DFT results

compound  space group  case  theory  remark  result
surface reaction BH2N(C(CH3)(NCH3))(CH3)(ads) → BHN(C(CH3)(NCH3))(CH3)(ads) + H(ads) on Cu(111)  -  -  optB88-vdW//rev-vdW-DF2  the same calculation in rev-vdW-DF2 missed its lab check; a lower, chelated state may have been missed  activation energy from the adsorbed reactant 0.78 eV
ZrS2 monolayer on a polar single-layer CuBiP2S6 substrate  -  (√3×√3)R30° on (1×1), polar layer strained to fit, with ZrS2 on its Cu-bearing face and its dipole pointing toward that face  optB86b-vdW  not checked against measurements  spacing of the atomic planes bounding the van der Waals gap 2.990 Å; electrostatic potential jump across the slab, top minus bottom vacuum 0.245 V
TiO2:Lu,F (rutile, 1 Lu_Ti + 1 F_O in 16 f.u.)  -  stress-free Cm structure, most stable atomic arrangement found  HSE06 on r2SCAN+rVV10 geometries  not checked against measurements; the rutile cell can't hold a distortion that may lower it; 4f levels left out  computed band gap 3.5 eV
amorphous In-Ga-Zn-O (In:Ga:Zn = 3:2:1)  -  O atom (bonded to 4 In and 1 Zn; 3.40 Å from the defect) at an O vacancy (charge 0; the missing O was bonded to 2 In, 1 Ga and 1 Zn; nearest metals Zn at 1.5 Å, Ga at 1.7 Å, In at 2.2 Å, In at 2.7 Å and In at 3.2 Å)  HSE06 on r2SCAN geometries  such values missed their lab check; a learned potential made the glass  nuclear quadrupole coupling constant C_Q of ¹⁷O -1.61 MHz
a free-standing (111) film of 6 cation layers cut from polar orthorhombic (Pca21) Hf0.5Zr0.5O2  -  polar axis c, Hf and Zr in alternate planes, with 1 × (OH⁻ added on the positive face and H⁺ added on the negative face), doped with 1 La for Hf and 1 interstitial H per 45 Å² cell, dopants in the outermost cation layer at the polarization's negative face  PBEsol on r2SCAN+rVV10 geometries  not checked against measurements; sensitive to the arrangement of H  ΔE_vac(doped) − ΔE_vac(undoped) with ΔE_vac taken as positive minus negative polar face 0.97 eV
Zn cluster with 2 atoms on θ-TaN(0001), the next N sites being fully occupied by NH  -  lowest total energy among the structures sampled, no cluster-surface reaction  r2SCAN+rVV10  this method missed its lab check; the program warned about an electronic state; the slab's magnetism may be an artefact; an idealized termination  binding energy per atom relative to isolated adatoms (positive = bound) 0.07 eV; E_(N−1) + E1 − EN (adsorbed clusters and isolated adatom) 0.14 eV; formation energy per atom relative to the bulk metal 1.41 eV; average energy per atom needed to remove all atoms of the cluster from the surface to vacuum as free atoms 0.27 eV
short-circuited V/BaTiO3/V heterostructure (tetragonal P4mm film, all layers (001)-oriented)  -  17 cation planes thick, ending in BaO, bcc V strained to fit the film, started as one domain, polarity named as it started, planes counted from the interface that the polarization points away from  r2SCAN+rVV10  not checked against measurements; the electrode is strained by up to 5.9%; the film split into two opposed domains, so its polarization and field are only means  layer-projected DOS at the Fermi energy, cation layer 7 0.010 per eV per cation; layer-projected DOS at the Fermi energy, cation layer 8 0.94 per eV per cation; layer-projected DOS at the Fermi energy, cation layer 9 0.014 per eV per cation; layer-projected DOS at the Fermi energy, cation layer 10 1.2 per eV per cation; layer-projected DOS at the Fermi energy, cation layer 11 0.015 per eV per cation; layer-projected DOS at the Fermi energy, cation layer 12 0.98 per eV per cation
Al3Sc  Pm-3m  L12 structure, under a constant hydrostatic pressure of 8 GPa, in tension along [111], other stresses relaxed, stress and strain counted from the hydrostatic state  r²SCAN  -  true tensile stress at 15% strain 22.8 GPa; true tensile stress at 17.5% strain 23.9 GPa; true tensile stress at 20% strain 24.4 GPa; true tensile stress at 22.5% strain 24.5 GPa; true tensile stress at 25% strain 24.5 GPa; true tensile stress at 27.5% strain 24.6 GPa
amorphous SiO2 with a surface OH concentration of 4.1 × 10¹⁴ cm⁻²  -  etch step (*O)3Si(OH) + HF(g) → (*O)3SiF + H2O(g) (HF replacing OH), initial Si site coordination: 4 O at 1.60/1.63/1.64/1.64 Å, A_cell = 1.45 nm²  transition-state theory on r2SCAN+rVV10  this method missed its lab check on barriers; one patch of a glass that a learned potential made; one site of one small amorphous model; the surface is metastable, as it has a lower form  log10 of the rate coefficient in s⁻¹ for crossing the activation barrier from the adsorbed state, 25 °C -9.0; log10 of the rate coefficient in s⁻¹ for crossing the activation barrier from the adsorbed state, 250 °C 0.1; log10 of the rate coefficient in s⁻¹ for crossing the activation barrier from the adsorbed state, 600 °C 4.9
bare Ru(0001)  -  O atom (bonded to C and Ti, and to Ru of the surface; one of 3 alike) of intact adsorbed Ti(OiPr)4, coverage 0.63 per nm²  RPBE ΔSCF on r2SCAN+rVV10 geometries  not checked against measurements  core-level O 1s binding-energy shift (relative to O bonded to C and Ti in gaseous Ti(OiPr)4, after adding the adsorbate-free surface's work function) 0.27 eV
hydroxylated α-Al2O3(0001) slab carrying 15.3 bridging OH groups per square nanometer of surface  -  intact adsorbed CoCp(CO)2, adsorption density 0.73 nm⁻²  r2SCAN on r2SCAN+rVV10 geometries  -  vacuum level with the adsorbate relative to that of the adsorbate-free surface -0.20 eV
HfO2  Pca21  Mg on Hf's site next to Y on Hf's site, in its lowest form at each charge  r²SCAN  not checked against measurements  (0/-1) charge transition level above the VBM 0.26 eV; ∂(ε(0/-1) − E_VBM)/∂P -1 meV/GPa; rate of change with pressure of EC − ET for the (0/-1) level 12 meV/GPa
SiHCl3* → SiHCl2* + Cl* on the Ni-terminated (100) surface of δ-Ni2Si (b < a < c setting) with 5.7 CO/nm² preadsorbed  -  slab cell with a surface area of 1.05 nm²  rev-vdW-DF2  this method missed its lab check on clean surfaces' barriers; the layer rearranges into a higher form than its reference, and a lower one may exist; the saddle has no imaginary mode on a rigid slab; the barrier may be too low, as DFT didn't follow the whole path  activation barrier for the back reaction starting from separately adsorbed products 1.18 eV
pristine GaN(10-10)  -  surface Ga atom (bonded to 3 N, and to F of the adsorbate; 0.1 Å below the adsorbate-free surface's top heavy atom) beside intact adsorbed XeF2, adsorption density 1.01 nm⁻²  HSE06 ΔSCF on r2SCAN+rVV10 geometries  its lab check passed, but had no case like this; its calibration, in a metal, may not carry over; at best metastable, as a reacted form is lower  Ga 2p3/2 core ionization energy (relative to the vacuum level of the surface with no adsorbate, calibrated using one experimental peak) 1121.94 eV
Si0.5Ge0.5(100) dimer row with OH on Si and H on Ge in every dimer, alternating side to side  -  band of the antisymmetric Si-C stretch of CH3 bonded to Si (mixed with the rock of CH3 bonded to Si; 2 modes per cell) at the reacting site after the step O-H* + SiMe3(NMe2) → O-SiMe3* + HNMe2, 1.2 nm² per periodic cell  GGA-PBEsol  not checked against measurements; one random arrangement of the alloy; the product may have lower forms  integrated IR absorption intensity per cell, polarised along the surface normal 0.0 km/mol
amorphous In-Ga-Zn-O (In:Ga:Zn = 3:1:1)  -  In atom (bonded to 6 O; 3.66 Å from the defect) at an O vacancy (charge 0; the missing O was bonded to 2 In and 1 Ga; nearest metals In at 1.4 Å, Ga at 1.8 Å, In at 2.9 Å, In at 3.3 Å and Zn at 3.5 Å)  r²SCAN  such values missed their lab check, which had only other elements; a learned potential made the glass; includes a lasting rearrangement of the glass  C_Q (e²qQ/h) of ¹¹⁵In -160 MHz; quadrupole asymmetry parameter η 0.56
exchange reaction VCl4(g) + Si2H6(g) → VHCl3(g) + SiH3SiH2Cl(g)  -  -  ωB97X-D3(BJ)  -  length of the first reactant's vanadium–chlorine bond undergoing reaction 2.12 Å; Mayer bond order of the reacting V-Cl bond in the first reactant 1.20; atomic charge of V in the first reactant from Hirshfeld population analysis 0.34 e; internuclear distance of the reacting Si–H bond in the second reactant 1.49 Å; MBO of the reacting Si–H bond in reactant 2 0.95; Hirshfeld partial charge on Si at the reaction site of the second reactant 0.2 e
amorphous ternary oxide containing indium and zinc in a mole ratio of 1 to 5  -  Zn atom (bonded to 4 O; 2.81 Å from the defect) at an O vacancy holding one H (charge +1; as H on metal; the missing O was bonded to 2 In and 2 Zn; nearest metals Zn at 2.0 Å, In at 2.2 Å, Zn at 2.3 Å, In at 2.4 Å and In at 2.8 Å)  HSE06 on r2SCAN geometries  such values missed their lab check; a learned potential made the glass  ⁶⁷Zn quadrupole coupling C_Q (eQV_zz/h) -20.1 MHz
vitreous Nb2O5  -  reaction Nb-O + NH3 → Nb-NH2 + H-O of one molecule with one Nb-O bond, one representative site, d(Nb–O) = 2.05 Å, ∠Nb–O–Nb = 110°, attacked Nb bound to 7 O, leaving O to 2 Nb  transition-state theory on r2SCAN+rVV10  not checked against measurements; a learned potential made the glass; other bonds change too; the search is unsure in glasses with a metal; includes the molecule's move from another atom, where it may react more easily; the attacked bond doesn't fully break; no tunnelling or back reaction  log10 rate coefficient (s⁻¹, molecule already at the bond, 400 °C) -2.1; log10 rate coefficient (s⁻¹, molecule already at the bond, 900 °C) 4.1
MoC  P-6m2  Hf migration by the vacancy mechanism, on Mo's site, paired with a vacancy of Mo  r²SCAN  this method missed its lab check  Q at fixed vacancy concentration 2.55 eV
cubic Al2Pt  Fm-3m  Cr(Pt) defect  PBEsol on r2SCAN geometries  not checked against measurements  dissolution energy of Cr with elemental bulk Cr and Pt as reference states 4.33 eV
Ga-site vacancy close to the interface of Si3N4 on the polar Al0.25Ga0.75N faces  -  3.2 Å into the Al0.25Ga0.75N from interface 1, the metal face, (0001), of Al0.25Ga0.75N against Si3N4, site bonded to 4 N  HSE  one site in one model; a broken-symmetry spin state  total spin moment in charge state +1 0.00 μ_B; shortest N-N distance across the vacancy in charge state +1 3.59 Å; highest Hirshfeld atomic spin density, on N, q = +1 0.76 μ_B
amorphous In-Ga-Zn-O (In:Ga:Zn = 1:3:6)  -  O atom (bonded to 1 In, 1 Ga and 1 Zn; 3.37 Å from the defect) at interstitial H (charge +1; as a hydroxyl; nearest metals Zn at 2.3 Å, Zn at 2.4 Å, Zn at 2.8 Å, Zn at 2.9 Å and In at 2.9 Å)  r²SCAN  not checked against measurements; a learned potential made the glass; without the cell's charged background, about 0.2 eV higher per unit of positive charge; with the core hole its sign may differ  initial-state ΔBE(O 1s) vs. the O mean in the defect-free film -0.22 eV; O 1s binding energy shift in the initial-state approximation, relative to the same atom without the defect 0.05 eV
orthorhombic CoYSi2  Cmcm  -  r2SCAN + spin-orbit coupling + Boltzmann transport  the same calculation in r2SCAN missed its lab check  electrical resistivity due to phonon scattering at 373 K, current along a 27.2 μΩ cm; ρph along the b axis at 373 K 96.3 μΩ cm; phonon-limited electrical resistivity along c at 373 K 20.7 μΩ cm; directionally averaged electron-phonon resistivity at 373 K 31.4 μΩ cm